Computed values

surface reaction SiH$_3$N(CH$_3$)$_2$* → SiH$_2$N(CH$_3$)$_2$* + H* on silicon-terminated NiSi$_2$(111) precovered with 5.2 CH$_2$CHCH$_2$/nm², 1.15 nm² cell / RPBE//rev-vdW-DF2 (remark: the surface itself rearranges; the layer has a lower arrangement that the search missed; the search may have missed a lower arrangement of the layer; the barrier may be too low, as DFT didn't follow the whole path; the reactant is unbound in this method, so this means little) / activation energy from the adsorbed reactant: 2.48 eV
amorphous Ga$_2$O$_3$, O atom (bonded to 3 Ga; 2.73 Å from the defect) at an O vacancy (charge +2; the missing O was bonded to 3 Ga; nearest metals Ga at 1.9 Å, Ga at 1.9 Å, Ga at 2.0 Å, Ga at 3.1 Å and Ga at 3.2 Å) / LAK on r²SCAN geometries (remark: such values missed their lab check; a learned potential made the glass) / oxygen-17 quadrupolar coupling C_Q: 5.91 MHz
wurtzite gallium nitride in P6$_3$mc, No. 186, Mn–P complex (Mn$_{Ga}$–P$_{N}$), charge 0, C3v symmetry, local vibrational mode: the 2nd highest of 2, 2-fold degenerate, in a phonon gap / HSE06 at r²SCAN's lattice (remark: its lab check passed, but had no case like this) / harmonic vibrational frequency: 442 1/cm
one F atom on free-standing monolayer h-BN with a six-atom hole (one ring), where it lands / HSE06-D3(BJ) on r²SCAN+rVV10 geometries / net spin magnetic moment μ$_s$: 1 μ_B / computed Γ-point energy gap E$_g$ in a supercell with 66 sheet atoms: 0.46 eV
aluminum fluoride, Al primary knock-on atom (PKA), α-AlF3 structure, bonded to 6 F, 176-atom cell at 0 K, kicked along [1 -0.81 -0.19 0.09], 38° from pointing at a bonded neighbour, on a line that passes 1.0 Å from the F atom 3.4 Å ahead, one trajectory after a recoil of 42.8 eV / r²SCAN molecular dynamics / number of Al lattice sites left unoccupied: 0.00 / number of F lattice sites left unoccupied: 1 / residual misplaced atom count (interstitial, shifted or anti-site): 2 / like-atom replacement count: 0.00 / final PKA displacement: 0.3 Å
dissociation of adsorbed Co(CO)$_3$(NO) into adsorbed Co(CO)$_3$ and NO on mixed Al/Co-terminated CoAl(110) precovered with 14.3 aluminum atoms per nm², 0.91 nm² cell / optB88-vdW//rev-vdW-DF2 (remark: the same calculation in rev-vdW-DF2 missed its lab check on clean surfaces' barriers; the surface itself rearranges; only an estimate, as no saddle converged) / transition-state energy referenced to the vapor-phase reactant: -2.73 eV
InN (11$\bar{2}$0) surface, otherwise clean, reaction NH3(g) + CH3* → NH2* + CH4(g) (exchange with a surface group; the molecule's H atom bonds to the surface group's C atom, and the rest of the molecule stays on the surface) at a surface In atom, a neighbouring N bears H, 1.40 nm² cell / rev-vdW-DF2//r²SCAN+rVV10 (remark: not checked against measurements) / adsorption energy before reaction (negative if bound): -1.40 eV / energy of the separated products relative to the separated reactants: -0.17 eV / energy of reaction from isolated reactants to adsorbed products, before any product desorbs: -0.30 eV / energy cost of desorbing the gaseous product from the surface: 0.13 eV
one extra Au atom in organosilicate glass (SiCOH) with a 1:1 methyl:Si ratio, charge 0, mean over cells' lowest sites / DFT (r2SCAN) (remark: this method missed its lab check; the glass is a bond-switching model) / NN distance around Au: 2.12 Å